{"compound": "ordered Hg0.5Cd0.5O", "space_group": "R-3m", "system": "Hg on the Cd site", "method": "r2SCAN with HSE06 band edges", "(+/0) charge transition level above the VBM [eV]": 0.34, "(+/0) charge transition level below the CBM [eV]": 1.58}
{"compound": "GaAuCa", "space_group": "Pnma", "system": "(101) surface plane, Ca2Au-terminated, with Ga beneath", "method": "DFT (r2SCAN)", "γ_surf [J/m²]": 0.74}
{"compound": "Nb3Sb2Te5", "space_group": "I-43m", "system": "vacancy on the Sb sublattice", "method": "r2SCAN with HSE06 band edges", "zero-phonon transition energy for electron capture by the q = +1 defect [eV]": 0.64, "E_rel (e⁻ capture at q = +1) [eV]": 0.09, "average phonon energy ⟨ħω⟩ for electron trapping at a defect of charge +1 [meV]": 15, "lower-bound Huang-Rhys factor for capture of an electron by the defect with charge +1": 5.7, "classical barrier for nonradiative electron capture in the +1 charge state [eV]": 0.89, "peak photon energy emitted if electron capture by the +1 charge state is radiative [eV]": 0.56}
{"compound": "CuMg2GaS4", "space_group": "I-42m", "system": "S vacancy", "method": "r2SCAN with HSE06 band edges", "(2+/0) charge transition level above the VBM [eV]": 0.86, "(2+/0) charge transition level below the CBM [eV]": 2.10, "(0/−) charge transition level above the VBM [eV]": 2.92, "(0/−) charge transition level below the CBM [eV]": 0.04}
{"compound": "TixHf1−xSi (x = 0.75)", "space_group": "Pnma", "system": "randomly mixed alloy", "method": "DFT (r2SCAN)", "heat of formation [eV atom⁻¹]": -0.79}
{"compound": "Bi4Hg3Sb2", "space_group": "P-1", "method": "r2SCAN+rVV10", "distance between nearest antimony atoms [Å]": 2.91, "shortest Bi–Sb distance [Å]": 2.97, "shortest Hg–Bi distance [Å]": 3.02, "shortest Hg–Sb distance [Å]": 3.11}
{"compound": "ThRb2F6", "space_group": "P-62m", "system": "Y replacing Th", "method": "r2SCAN with HSE06 band edges", "remark": "further charges may be stable", "zero-phonon transition energy for electron capture by the q = 0 defect [eV]": 5.79, "E_rel (e⁻ capture at q = 0) [eV]": 2.65, "average phonon energy ⟨ħω⟩ for electron trapping at a defect of charge 0 [meV]": 47, "lower-bound Huang-Rhys factor for capture of an electron by the defect with charge 0": 56.0, "classical barrier for nonradiative electron capture in the 0 charge state [eV]": 0.93, "peak photon energy emitted if electron capture by the 0 charge state is radiative [eV]": 3.15}
{"compound": "InGaZnO4", "space_group": "P2/m", "system": "Hf on In's site next to a vacancy of Zn, an ordered alloy", "method": "PBE0", "remark": "the host may rearrange around Hf_In–v_Zn(+1); the host may rearrange around v_Zn(0)", "pairing energy for Hf(In) (q = +1) + V(Zn) (q = 0) → (Hf(In)-V(Zn)) (q = +1) (isolated defects minus complex) [eV]": 0.32}
{"compound": "CrB-type YSi", "system": "(010) surface plane, Y-terminated, with Si beneath", "method": "DFT (r2SCAN)", "work function [eV]": 2.32}
{"compound": "BaSn2O3", "space_group": "C2/c", "system": "Co on Sn's site", "method": "hybrid DFT (HSE06)", "(0/−) charge transition level above the VBM [eV]": 1.68, "(0/−) charge transition level below the CBM [eV]": 0.05}
{"compound": "ZrO2", "space_group": "P4_2/nmc", "system": "Ar in an interstitial position, under the most favorable growth conditions for the defect", "method": "r2SCAN with HSE06 band edges", "remark": "further charges may be stable", "defect formation energy E^f for a mid-gap Fermi level [eV]": 7.51}
{"compound": "beta-PbO", "space_group": "Pbcm", "system": "N replacing O", "method": "r2SCAN+rVV10 with HSE06 band edges", "number of unpaired spins in charge state +3": 2, "number of unpaired spins in charge state +1": 0.00, "number of unpaired spins in charge state 0": 1, "number of unpaired spins in charge state -1": 0.00}
{"compound": "Bi5Y4Ca", "space_group": "Immm", "system": "(010) surface plane, Bi5Y4Ca-terminated, with Bi5Y4Ca beneath", "method": "r2SCAN+rVV10", "azimuthally averaged tensile surface stress [N/m]": 1.1}
{"compound": "sapphire (Al2O3)", "system": "Ca replacing Al neighboring F replacing O", "method": "hybrid DFT (HSE06)", "pairing energy for Ca(Al) (q = +1) + F(O) (q = +1) → (Ca(Al)-F(O)) (q = +2) (isolated defects minus complex) [eV]": 0.24, "pairing energy for Ca(Al) (q = 0) + F(O) (q = +1) → (Ca(Al)-F(O)) (q = +1) (isolated defects minus complex) [eV]": 0.59, "pairing energy for Ca(Al) (q = -1) + F(O) (q = +1) → (Ca(Al)-F(O)) (q = 0) (isolated defects minus complex) [eV]": 0.90, "pairing energy for Ca(Al) (q = -1) + F(O) (q = -1) → (Ca(Al)-F(O)) (q = -2) (isolated defects minus complex) [eV]": 0.64}
{"compound": "GaAs", "space_group": "F-43m", "system": "Zn migration by the interstitial mechanism, zinc-blende, charge +2", "method": "DFT (r2SCAN)", "energy barrier for three-dimensional migration [eV]": 0.44}
{"compound": "Au3PdMg4", "space_group": "R-3m", "system": "(0001) surface plane, terminated by half a plane of Au, with Mg, Au and Mg beneath", "method": "DFT (r2SCAN)", "work function [eV]": 3.86}
{"compound": "(BixAs1−x)2Te3 (x = 0.9)", "space_group": "R-3m", "system": "randomly mixed alloy", "method": "r2SCAN+rVV10", "heat of mixing [meV atom⁻¹]": 5.9, "interaction parameter Ω [eV per shared site]": 0.165, "ρ_calc [g/cm³]": 7.46, "relative volume deviation from Vegard's law [%]": 0.4}
{"compound": "Ca0.631Sr0.369O", "space_group": "Fm-3m", "system": "random alloy", "method": "DFT (r2SCAN)", "atomic volume [Å³ per atom]": 15.1}
{"compound": "Cu9O2(PO4)4(OH)2", "space_group": "P-1", "system": "(01-1) surface, ending in O over Cu, from the bulk band edges", "method": "DFT (r2SCAN)", "CBM depth below vacuum [eV]": 5.27}
{"compound": "ordered CdSe0.25S0.75", "space_group": "Pmn2_1", "system": "In replacing Cd, on the 4b lattice site at 0.24, 0.66, 0.98", "method": "hybrid DFT (HSE06)", "(+/0) charge transition level above the VBM [eV]": 2.02, "(+/0) charge transition level below the CBM [eV]": 0.03}
{"compound": "CdAg4Si2S7", "space_group": "Cc", "system": "vacancy on the S sublattice, 4a site at (0.43, 0.28, 0.94)", "method": "r2SCAN with HSE06 band edges", "remark": "further charges may be stable", "zero-phonon line (ZPL) for hole capture at q = -1 [eV]": 1.89, "relaxation energy E_rel (hole capture, initial charge -1) [eV]": 0.36, "average phonon energy for hole capture in charge state -1 [meV]": 26, "classical hole capture barrier from the configuration coordinate diagram (initial charge -1) [eV]": 1.63, "PL peak position for radiative hole capture by the -1 charge state [eV]": 1.53, "PL band width W(300 K) for hole capture by the -1 state [eV]": 0.33}
{"compound": "ordered Hg0.25Zn0.75Se", "space_group": "Pmn2_1", "system": "neutral vacancy on the Hg sublattice, Hg-rich growth conditions", "method": "r2SCAN+rVV10", "formation energy E_f [eV]": 2.37}
{"compound": "SrTe3O8", "space_group": "P4_2/m", "system": "vacancy on the Te sublattice, 4j site at (0.44, 0.22, 0), most favorable growth conditions for the defect", "method": "r2SCAN with HSE06 band edges", "remark": "further charges may be stable", "energy of formation for net charge -1 with the electron chemical potential at the VBM [eV]": 7.22, "energy of formation for net charge -2 with the electron chemical potential at the VBM [eV]": 8.36, "energy of formation for net charge -3 with the electron chemical potential at the VBM [eV]": 10.04, "energy of formation for net charge -4 with the electron chemical potential at the VBM [eV]": 11.83}
{"compound": "AlSe", "space_group": "R-3m", "method": "r2SCAN+rVV10", "energy of exfoliation [meV/Å^2]": 14.5, "energy cost per atom of exfoliating a layer [meV atom⁻¹]": 44, "single-layer ionization energy (IE) [eV]": 6.03, "monolayer electron affinity χ [eV]": 3.62}
{"compound": "monoclinic HfO2", "space_group": "P2_1/c", "system": "Lu replacing Hf", "method": "PBE0", "(+/0) charge transition level above the VBM [eV]": 0.62, "(0/−) charge transition level above the VBM [eV]": 0.87}
{"compound": "GaZnLa3Se7", "space_group": "P6_3", "system": "La on the Ga site", "method": "r2SCAN+rVV10 with HSE06 band edges", "PL band width W(300 K) for hole capture by the -2 state [eV]": 0.37}
{"compound": "In3Y7N2", "space_group": "Cmmm", "system": "(001) surface plane, Y5N2-terminated, with Y2In3 beneath", "method": "DFT (r2SCAN)", "work function [eV]": 3.27}
{"compound": "wurtzite CdTe", "space_group": "P6_3mc", "system": "Y replacing Cd", "method": "hybrid DFT (HSE06)", "(+/0) charge transition level above the VBM [eV]": 1.60, "(+/0) charge transition level below the CBM [eV]": 0.01}
{"compound": "Dy2OS2", "space_group": "P21/c", "system": "V on Dy's site, site 4e at 0.08 0.14 0.32", "method": "r2SCAN with HSE06 band edges", "number of unpaired electrons outside 4f shells in charge state +2": 0.00, "number of unpaired electrons outside 4f shells in charge state +1": 1, "number of unpaired electrons outside 4f shells in charge state 0": 2, "number of unpaired electrons outside 4f shells in charge state -1": 3}
{"compound": "beta-Cu3Ti", "method": "DFT (r2SCAN)", "heat of formation [eV atom⁻¹]": -0.10}
{"compound": "MgNa2Si5O12 clinopyroxene", "system": "F replacing O, on the 4g position, fractional coordinates 0.19, 0.49, 0.9", "method": "r2SCAN with HSE06 band edges", "number of unpaired spins in charge state +1": 0.00, "number of unpaired spins in charge state 0": 1, "number of unpaired spins in charge state -1": 0.00}
{"compound": "IrCoSr3O6", "space_group": "C2/c", "method": "r2SCAN+U", "net spin moment [μ_B/atom]": 0.36}